Crystal, Theory, Shortest bond from adsorbate N to surface Mo [Å], C-H bond length within the adsorbate [Å], Longest C-C bond length within the adsorbate [Å], Longest Mo-N bond length within the adsorbate [Å], Longest C-N bond length within the adsorbate [Å]
Mo(CH3C(CH2)(CH3)N)((CH3)3CN)(N(CH3)2)2 adsorbed on Mo/Si-terminated tetragonal MoSi2(110), rev-vdW-DF2, 2.19, 1.16, 1.55, 2.35, 1.50